Calculated properties

r2SCAN+rVV10 run on AlRu2Nb (Fm-3m), Ga_Ru defect, 1-in-16 replacement finished: density of states within about 0.4 eV of the Fermi level = 0.371 states/eV per atom